{"compound": "gas-phase electron-impact dissociative ionization Ti(OH)3 + e⁻ → OH⁺ + Ti(OH)2 + 2e⁻", "method": "B2GP-PLYP-D3(BJ)//ωB97X-D3(BJ)", "remark": "not checked against measurements", "thermodynamic energy threshold E_thr at 0 K [eV]": 17.99}
{"compound": "GaN", "system": "V_Ga-H_i complex, total magnetic moment 1 μB for q = -1 and 0 μB for q = -2", "method": "HISS", "remark": "such values missed their lab check", "vertical emission energy for radiative electron capture at charge state -1 [eV]": 1.13, "Franck-Condon photoionization energy for electron release from charge -2 [eV]": 2.59, "E_em^vert (h⁺ capture, initial q = -2) [eV]": 1.47, "vertical absorption energy for exciting a valence band electron to the defect at charge -1 [eV]": 2.93}
{"compound": "bare Cu(111) surface", "system": "reaction HfCl4 → HfCl3* + Cl* at a full inhibitor layer of CF3COOH (bound by CF3COOH → C2O2F3* + ½ H2; 6.1 per nm²), in-plane cell area 1.48 nm², pressure of the gas 10 Pa", "method": "transition-state theory on optB88-vdW//r2SCAN+rVV10", "remark": "not checked against measurements; the inhibitors move aside, over an unknown barrier; the top may be a constrained point on the way into the layer; with estimated vibrations", "log₁₀ of the net reaction rate per surface site (s⁻¹) at 150 °C, side reactions ignored": -19.2, "log₁₀ of the net reaction rate per surface site (s⁻¹) at 250 °C, side reactions ignored": -15.5, "log₁₀ of the net reaction rate per surface site (s⁻¹) at 350 °C, side reactions ignored": -13.0}
{"compound": "the gas-phase dissociative electron attachment e⁻ + HfF4(CO) → HfF4⁻ + CO", "method": "ωB97M-V//ωB97X-D3(BJ)", "remark": "not checked against measurements", "thermodynamic energy threshold E_thr at 0 K [eV]": -0.08}
{"compound": "In-Ga-Zn oxide (amorphous, 3:2:1 metal atomic ratio)", "system": "10 O atoms (those within 4 Å of the defect) at interstitial H (charge -1; as H on metal; nearest metals In at 1.7 Å, In at 2.0 Å, Ga at 2.6 Å, Ga at 2.7 Å and Ga at 3.5 Å)", "method": "r²SCAN", "remark": "not checked against measurements; a learned potential made the glass; usually not the lowest form at this charge; without the cell's charged background, about 0.2 eV higher per unit of positive charge", "mean initial-state chemical shift in O 1s binding energy with respect to the same sites in the defect-free host [eV]": -0.04}
{"compound": "gas-phase ion-pair formation e⁻ + SH(NEtMe) → SH⁻ + NEtMe⁺ (rearranged) + e⁻", "method": "CCSD(T)//ωB97X-D3(BJ)", "remark": "not checked against measurements", "thermodynamic energy threshold E_thr at 0 K [eV]": 5.47}
{"compound": "layer of atomic F on the W(110) surface", "system": "F at a coverage of 5.3 × 10¹⁸ atoms m⁻²", "method": "RPBE on rescaled rev-vdW-DF2 geometries", "remark": "the same calculation in rev-vdW-DF2 missed its lab check on pure metals", "mean adsorption energy per F atom (F taken from gaseous HF minus ½ H2, negative if exothermic) [eV]": -0.96}
{"compound": "α-cristobalite SiO2(101) with 4.9 single silanols per nm²", "system": "reaction O-SiMe3* + BCl3 → O-BCl2* + SiMe3Cl (inhibitor's displacement; following O-H* + SiMe3(NMe2) → O-SiMe3* + HNMe2; the grafted Si is bonded to one O of the surface), 1.63 nm² cell", "method": "ωB97M-V//r2SCAN+rVV10 with a CCSD(T) cluster correction", "remark": "not checked against measurements", "transition-state energy relative to the adsorbed state [eV]": 1.78, "saddle-point energy relative to the separated reactants [eV]": 1.14, "reverse barrier height with respect to the products in their adsorbed state [eV]": 1.98, "overall activation energy, largest rise from any state to a later one, with desorption included [eV]": 1.78}
{"compound": "gaseous WBr⁺", "system": "quintet, cation of: tungsten monobromide", "method": "ωB97X-D3(BJ)", "tungsten–bromine distance [Å]": 2.295}
{"compound": "amorphous In-Ga-Zn oxide (In:Ga:Zn = 4:2:3)", "system": "In atom (bonded to 5 O; to 6 O without the defect; 2.98 Å from the defect) at interstitial H (charge -1; as a hydroxyl; nearest metals Zn at 2.3 Å, Zn at 2.5 Å, Zn at 2.7 Å, In at 2.7 Å and In at 2.8 Å)", "method": "LAK on r2SCAN geometries", "remark": "such values missed their lab check, which had only other elements; a learned potential made the glass; it may ionize in a larger cell; metals trap two of the electrons, and in HSE06 such forms are almost never as stable as charge +1", "¹¹⁵In NQCC (C_Q) [MHz]": 271}
{"compound": "otherwise uncovered germanium (001) surface with 2×1 periodicity", "system": "reaction H* + H* → H2(g) (recombinative desorption) at neighbouring atoms of two dimers in one row (Ge-H and Ge-H), surface cell area 2.56 nm²", "method": "transition-state theory on HSE06-D3(BJ)//r2SCAN+rVV10", "remark": "r2SCAN+rVV10 missed its lab check on barriers", "log10(k/s⁻¹) at 300 °C": -0.1, "log10(k/s⁻¹) at 400 °C": 1.9, "log10(k/s⁻¹) at 500 °C": 3.4}
{"compound": "Si on Hf's site in a stack of amorphous HfO2 between W(110) electrodes with 6.2 more O per nm²", "system": "in a-HfO2, 3.2 Å from the outermost atomic plane of the electrode at interface 1, coordinated by 7 O, 8.8×10¹³ cm⁻²", "method": "GGA-PBEsol", "remark": "one site in one model; includes a wider rearrangement of the stack; only its sign was checked against measurements", "electron Schottky barrier shift (positive if the effective work function rises) [eV]": 0.03}
{"compound": "hydroxylated α-Al2O3 (0001) facet with bridge-bonded OH at a surface concentration of 15.3/nm²", "system": "C atom (in C12H27HfO3; bonded to 3 H and C; one of 9 alike) of the adsorbed product of the step O-H* + Hf(OtBu)4 → O-Hf(OtBu)3* + tBuOH, θ = 0.73 nm⁻²", "method": "r2SCAN ΔSCF on r2SCAN+rVV10 geometries", "remark": "its lab check passed, but had no case like this; the product may have lower forms", "C 1s BE (vs. E_vac of the adsorbate-free surface, one-point calibration to experiment) [eV]": 288.71}
{"compound": "aqueous protolysis reaction [Co(NH3)4(H2O)2]³⁺ ⇄ [Co(NH3)4(OH)(H2O)]²⁺ + H⁺", "method": "ωB97M-V/SMD//B3LYP-D4 with 12 explicit outer waters", "remark": "this method missed its lab check; the method's mean absolute error on like measurements is 1.6 log units", "pKa (25 °C)": 5.1, "ΔG°_rxn(25 °C) [kJ/mol]": 29.2}
{"compound": "ScAl3", "space_group": "Pm-3m", "system": "freestanding 0.61-nm-thick (100)-oriented thin film, 3 atomic planes, top and bottom surfaces terminated by aluminum", "method": "PBEsol on rescaled r2SCAN geometries", "remark": "this method missed its lab check on elements' work functions", "workfunction ϕ [eV]": 4.51}
{"compound": "gaseous MoO2ClBr", "system": "name: bromochlorodioxomolybdenum", "method": "ωB97M-V//ωB97X-D3(BJ)", "Mo 4d component of the MO hosting the attached electron after geometry relaxation of the anion [%]": 60, "O 2p component of the MO hosting the attached electron after geometry relaxation of the anion [%]": 17, "Br 4p component of the MO hosting the attached electron after geometry relaxation of the anion [%]": 9, "Cl 3p component of the MO hosting the attached electron after geometry relaxation of the anion [%]": 8, "added-electron orbital character not attributable to occupied free-atom shells (geometry-optimized anion) [%]": 5, "RMS orbital radius of the additional electron in the relaxed negative ion [Å]": 1.7}
{"compound": "uncoated TiN(100) substrate", "system": "ordered monolayer of the amine C18H39N (R-NH2 → RNH2*, R = octadecyl), surface density 3.74 molecules per nm², 1 in each cell", "method": "rev-vdW-DF2", "remark": "this kind of calculation missed its lab check", "height of the monolayer's topmost atom above that of the uncoated surface, excluding hydrogen atoms [Å]": 16.6}
{"compound": "the gas-phase dissociation WOI2 → WOI + I", "method": "ωB97M-V//ωB97X-D3(BJ)", "remark": "not checked against measurements", "bond dissociation energy at 0 K [eV]": 3.28}
{"compound": "amorphous HfO2 with 6.7 OH per nm²", "system": "reaction O-H* + SiH4 → O-SiH3* + H2, 1.19 nm² cell", "method": "HSE06-D3(BJ)//r2SCAN+rVV10", "remark": "not checked against measurements; one patch of a glass that a learned potential made", "reaction energy from the separated reactants to the adsorbed products [eV]": -0.47, "reaction energy including product desorption, relative to the separated reactants [eV]": -0.35, "byproduct desorption energy, E_des [eV]": 0.11}
{"compound": "the aqueous cleavage of the Sc-O bond of ScF2(H2O)-OSc(OH)2(H2O) (a cluster model of Sc2O3) by F⁻", "system": "3 further explicit waters, etchant at 1 mol/L, a path on which the metal first binds the new group", "method": "ωB97M-V/SMD//B3LYP-D4", "remark": "this method missed its lab check; includes the metal's uptake of water; the metal may hold too few waters; forms with a further bridge, which can be much lower, were left out", "electronic energy of the entrance-channel complex relative to the separated-reactant asymptote [kJ/mol]": -159.9, "TS1 electronic energy relative to the free reactants (Sc-F bond forms) [kJ/mol]": -145.1, "ΔE_elec (separated reactants → INT, bond intact, new metal-bound group other than H2O) [kJ/mol]": -189.8, "electronic energy change from the isolated reactants to transition state 2 (Sc-O bond dissociation) [kJ/mol]": -133.7, "relative electronic energy of the product complex (separated reactants set to zero) [kJ/mol]": -153.9}
{"compound": "reaction Ru(tmm)(CO)3* → Ru(CH2C(CH)CH2)(CO)3* + H* on Ru(0001) precovered with 1.9 tmm per nm²", "system": "1.59 nm² cell, tmm: trimethylenemethane", "method": "harmonic transition-state theory on RPBE//rev-vdW-DF2", "remark": "may be too fast, as any rise to the separated fragments isn't counted", "lg(k_fwd/s⁻¹) at 200 °C": 9.3, "lg(k_fwd/s⁻¹) at 300 °C": 9.9, "lg(k_fwd/s⁻¹) at 400 °C": 10.4, "log10 γ (reaction probability per gas-phase collision with the surface, no blocking by the layer, 300 °C)": -6.9}
{"compound": "Si-doped m-HfO2 (P21/c, 6.25% of cation sites) with layer-by-layer dopant filling of adjacent cation planes normal to the polar phase's c axis", "system": "fully relaxed Hf30Si2O64 supercell", "method": "HSE", "orientationally averaged static dielectric constant, clamped cell": 16.7, "lowest principal low-frequency permittivity at constant strain, electronic plus ionic": 14.2, "median principal value of the static relative permittivity tensor, constant strain": 16.7, "highest principal static k value at fixed strain": 19.1}
{"compound": "free-standing (110)-cut slab of CaF₂-type CeO2 (Fm-3m) containing 8 cation planes", "system": "pristine surfaces, ε_biaxial = -2%", "method": "r2SCAN+rVV10", "remark": "not checked against measurements", "surface energy (mean of both faces, relative to the equally strained crystal) [J/m²]": 1.43, "energy relative to the bulk cubic (fluorite, Fm-3m) phase without strain [meV per cation]": 476.2, "energy of the equally strained crystal that it was cut from relative to the bulk cubic (fluorite, Fm-3m) phase without strain [meV per cation]": 30.8, "abs(E_vac(top face) − E_vac(bottom face)) [eV]": 0.00}
{"compound": "dissociation of adsorbed CH3CH2CH into adsorbed CH3CH2C and H on Pt(111)", "method": "harmonic transition-state theory on rev-vdW-DF2", "remark": "this method missed its lab check on barriers; the saddle has no imaginary mode on a rigid slab; the saddle is mainly another motion than the bond's breaking", "lg(k_fwd/s⁻¹) at 200 °C": 10.9, "lg(k_fwd/s⁻¹) at 300 °C": 11.2, "lg(k_fwd/s⁻¹) at 400 °C": 11.4, "log10 of the reverse rate coefficient in s⁻¹ per surface site at 300 °C, for unit coverages of the reacting species": 2.9}
{"compound": "second transition state in the aqueous cleavage of the Si-O bond of Si(NHSiH3)2(OH)-OSiH3 (a cluster model of silicon oxynitride) by HF with H3O⁺", "system": "3 further explicit waters, etchant at 1 mol/L, its parts already together, associative path; at this point: H transfer", "method": "ωB97M-V/SMD//B3LYP-D4", "Wiberg bond index (WBI) for the Si-O bond to the departing group": 0.70, "q_IAO(central Si) [e]": 1.86, "IAO charge on the leaving O [e]": -1.00}
{"compound": "the reaction Ti(Cp)* → Ti(cyclo[CCHCHCHCH])* + H* on Al-terminated Al3Ti(110)", "method": "harmonic transition-state theory on RPBE//rev-vdW-DF2", "lg(k_fwd/s⁻¹) at 200 °C": -6.2, "lg(k_fwd/s⁻¹) at 300 °C": -3.0, "lg(k_fwd/s⁻¹) at 400 °C": -0.7, "log10 of the reverse rate coefficient in s⁻¹ per surface site at 300 °C, for unit coverages of the reacting species": 4.8}
{"compound": "gas-phase reaction MoO2(Me-amd)2 + H2 → MoO2H(Me-amd) + HMe-amd", "system": "Me-amd: N,N'-dimethylacetamidinato", "method": "r2SCAN-D4//PBE0-D3(BJ)", "remark": "not checked against measurements", "heat of reaction at 298 K (ΔH, negative if exothermic) [kJ/mol]": 79.0}
{"compound": "Ni(100) + 8.3 H/nm² (adsorbed on the bare surface)", "system": "removal of one surface atom as Ni(g), surface unit cell of 0.96 nm²", "method": "RPBE//r2SCAN+rVV10", "remark": "not checked against measurements; an upper bound; its electronic state is in doubt", "removal energy at the easiest site found, with any ligands taken from the surface [eV]": 4.68}
{"compound": "fragmentation of an isolated Ta(NH2)2 molecule into Ta(NH2)⁻ and NH2 upon electron attachment", "method": "B2GP-PLYP-D3(BJ)//ωB97X-D3(BJ)", "remark": "not checked against measurements", "thermodynamic energy threshold E_thr at 0 K [eV]": 4.33}
{"compound": "electron-induced dipolar dissociation of gaseous MnI(CO)5 into I⁻ and Mn(CO)5⁺", "method": "B2GP-PLYP-D3(BJ)//ωB97X-D3(BJ)", "remark": "not checked against measurements", "thermodynamic energy threshold E_thr at 0 K [eV]": 7.34}
{"compound": "non-crystalline ZrF4", "system": "reaction Zr* + 4 F* + 2 SiCl4(g) → Zr vacancy + ZrF2Cl2(g) + 2 SiFCl3(g) at a top Zr atom (originally bonded to 6 F), surface unit cell of 1.39 nm²", "method": "r2SCAN+rVV10", "remark": "this method missed its lab check on which materials etch; one site of one small amorphous model", "ΔE_rxn per atom removed (overall reaction) [eV]": 2.28}
{"compound": "unsupported 6-cation-layer (001) slab cleaved from ferroelectric o-ZrO2 (Pca21)", "system": "polar axis c, 1×2 cell, with 2 × (OH⁻ added on the positive face and H⁺ added on the negative face), doped with 1 Ge for Zr per 53 Å² cell, dopants in the middle layers", "method": "PBEsol on r2SCAN+rVV10 geometries", "remark": "not checked against measurements; sensitive to the arrangement of H; its sign can depend on which middle layer the dopants took", "dopant-induced shift in the vacuum-level step ΔE_vac (P+ surface minus P− surface) [eV]": 0.79}